Simulation summary

Q: What does HSE06 give for EuAgTeF (P4/nmm) (+3% uniaxial strain along [110], other dimensions held)?
A: The magnetic moment per atom is 1.75 Bohr magnetons per atom.

Task: estimate the PBEsol result for Ta5In3 (Cmmm).
Answer: bulk modulus B 166 GPa

Task: estimate the r2SCAN result for SiO2 (Cc) (ε_biax = -0.75% in the (001) plane) (remark: doubtful).
Answer: directionally averaged hole effective mass (harmonic mean) 2.440 m_0

Task: estimate the MS0 result for Co7Ir (I4/mmm) (remark: doubtful: it includes the strain energy of another functional's geometry).
Answer: ΔH_f -0.15 eV/atom

Q: What does rev-vdW-DF2 give for Cu3TaS3Te (R3m)?
A: The directionally averaged hole effective mass (harmonic mean) is 0.636 m_0.

Q: What does PBEsol give for a nanosheet of SnPbSe2?
A: The average nearest-neighbor distance ⟨d_NN⟩ is 2.746 angstrom, the thickness between the outermost atoms is 7.366 angstrom, the a-axis lattice constant is 3.906 angstrom and the average Pb-site bond length (4 nearest neighbors) is 3.051 angstrom.

Task: estimate the SevenNet-l3i5 (machine-learned potential) result for Mn3TeO8 (P2) (remark: without LO-TO splitting).
Answer: highest optical phonon frequency at Γ 595 1/cm

Q: What does PBEsol give for Ta4Nb5 (I4/mmm)?
A: The electronic DOS in a window of about ±0.2 eV centered on the Fermi energy is 1.363 states/eV per atom.

Task: estimate the TM result for MnFeS2 (P-4m2) (remark: doubtful).
Answer: electronic DOS in a window of about ±0.2 eV centered on the Fermi energy 0.422 states/eV per atom, avg. Fermi velocity v_F 1.042 10⁵ m/s, spin polarisation near the Fermi level 50.99 % and highest spin moment of any atom 2.971 μB

Task: estimate the PBEsol result for HfZr2N (Immm) (remark: without LO-TO splitting).
Answer: highest optical phonon frequency at Γ 574 1/cm

Task: estimate the SCAN result for Cs3SeO4F (I4/mcm) (remark: doubtful: it includes the strain energy of another functional's geometry).
Answer: ΔH_f -1.91 eV/atom

Task: estimate the MACE-MPA-0+D3(BJ) (machine-learned potential) result for In6AlP5Sb2 (R3m) (-2.4% biaxial strain in the (0001) plane).
Answer: volume per atom 26.5 Å3/atom

Q: What does HSE06 give for Cs2TlAlCl6 (Fm-3m)?
A: The calculated E_g (direct) is 5.246 eV, the isotropic shear modulus μ (Hill approximation) is 7.67 GPa, the VRH Young's modulus is 20.38 GPa, the elastic constant C11 is 40.63 GPa, the elastic constant C12 is 9.40 GPa and the elastic constant C44 is 4.56 GPa.

Task: estimate the MS1 result for Pb3SnSe2Te2 (P4/mmm) (-0.75% uniaxial strain along [110]).
Answer: strain energy 0.752 meV per atom and applied uniaxial stress (σ > 0 for tension) -0.981 GPa

Q: What does HSE06+D3 give for C2F3N (Cmc2_1) (under 3 GPa pressure)?
A: The CBM effective mass is 1.88 m_0.

Task: estimate the MS1 result for Ti2InGe (P4/mmm).
Answer: electronic DOS in a window of about ±0.2 eV centered on the Fermi energy 0.452 states/eV per atom and avg. Fermi velocity v_F 4.143 10⁵ m/s

Q: What does MACE-MPA-0 (machine-learned potential) give for Sc4IrCoNi2 (R-3m)?
A: The bulk modulus B is 127 GPa.

Q: What does r2SCAN give for Hf2MnNi2 (Immm)?
A: The electronic DOS in a window of about ±0.2 eV centered on the Fermi energy is 0.851 states/eV per atom, the spin polarisation near the Fermi level is -9.84 % and the highest spin moment of any atom is 3.544 μB.

Task: estimate the MACE-MPA-0 (machine-learned potential) result for K2Te5 (C2/m) (remark: without LO-TO splitting).
Answer: highest optical phonon frequency at Γ 137 1/cm

Task: estimate the LDA result for VCo (Pm-3m) (+3% strain along [111], no Poisson relaxation).
Answer: magnetic moment per atom 0.88 Bohr magnetons per atom

Q: What does r2SCAN give for LaCr12 (I4/mmm)?
A: The volume per atom is 13.3 Å3/atom.

Task: estimate the rev-vdW-DF2 result for Ti2ZrSeTe5 (P3m1) (constrained to the Hf2ZrSeTe5 lattice).
Answer: electronic DOS in a window of about ±0.2 eV centered on the Fermi energy 0.507 states/eV per atom

Q: What does EAM (force field) give for Ti5Mg2 (C2/m) (+0.75% axial strain in the [010] direction)?
A: The strain energy is 0.132 meV per atom and the applied uniaxial stress (σ > 0 for tension) is 0.297 GPa.

Task: estimate the PBEsol result for PbCd4Se5 (I4/mmm).
Answer: calculated band gap 0.00 eV